First-principles data

[DFT-r2SCAN] InGaZnO₄ in the amorphous state, O atom (bonded to 2 Ga and 1 Zn; 3.56 Å from the defect) at interstitial H (charge -1; as H on metal; nearest metals Ga at 1.7 Å, Zn at 1.8 Å, Ga at 2.9 Å, Zn at 2.9 Å and Ga at 3.2 Å) (remark: not checked against measurements; a learned potential made the glass; usually not the lowest form at this charge; without the cell's charged background, about 0.2 eV higher per unit of positive charge; with the core hole its sign may differ): initial-state ΔBE(O 1s) vs. the O mean in the defect-free film = -0.31 eV, initial-state contribution to the O 1s binding energy shift, referenced to the same atom with no defect present = -0.09 eV